Simulation summary

1. germanium (Ge), platinum substitutional (Pt_{Ge}), at the measured lattice, charge -1, spin 1/2, about Cs symmetry, nucleus: Ge with 4 Ge at 2.45 Å, 6.2 Å from the atom with the most spin, mean of 2 alike: HSE06 (remark: sensitive to the k-mesh; rough, as it's sensitive to the k-mesh; the isotropic part lacks core polarization) ⁷³Ge principal hyperfine coupling constant of smallest magnitude -10.3 MHz, ⁷³Ge hyperfine principal value A_2 (ordered by magnitude) -10.6 MHz, ⁷³Ge A-tensor eigenvalue of largest magnitude -16.6 MHz
2. rutile germanium(IV) oxide [P4_2/mnm, no. 136], substitutional technetium on the germanium site (Tc_{Ge}), charge +2, spin 1/2, about D2h symmetry, nucleus: Ge with 6 O at 1.85 to 1.99 Å, 3.5 Å from the atom with the most spin, mean of 4 alike: HSE06 (remark: the isotropic part lacks core polarization) ⁷³Ge principal hyperfine coupling constant of smallest magnitude -2.93 MHz, ⁷³Ge hyperfine principal value A_2 (ordered by magnitude) -2.99 MHz, ⁷³Ge A-tensor eigenvalue of largest magnitude -3.96 MHz
3. aluminium nitride (AlN), substitutional germanium on the aluminum site neighboring substitutional zinc on the aluminum site (Ge_{Al}–Zn_{Al}), charge +1, spin 1/2, about C1 symmetry, nucleus: Ge with 4 N at 1.83 to 1.88 Å, part of the defect, 3.76 Å from the atom with the most spin: HSE06 (remark: the isotropic part lacks core polarization) ⁷³Ge principal hyperfine coupling constant of smallest magnitude 0.69 MHz, ⁷³Ge hyperfine principal value A_2 (ordered by magnitude) 0.82 MHz, ⁷³Ge A-tensor eigenvalue of largest magnitude 0.89 MHz
4. zincblende SiGe, substitutional nickel on the silicon site (Ni_{Si}), an ordered alloy, charge -2, spin 1, about C3v symmetry, nucleus: Ge with 4 Si at 2.40 to 2.41 Å, 6.05 Å from the atom with the most spin, mean of 6 alike: HSE06 (remark: the isotropic part lacks core polarization) ⁷³Ge principal hyperfine coupling constant of smallest magnitude -4.14 MHz, ⁷³Ge hyperfine principal value A_2 (ordered by magnitude) -4.23 MHz, ⁷³Ge A-tensor eigenvalue of largest magnitude -5.59 MHz